{"compound": "HfZrNi4B4", "space_group": "Cmmm", "method": "DFT-r2SCAN", "mean interatomic distance between zirconium and its 16 nearest neighbouring atoms [Å]": 2.673}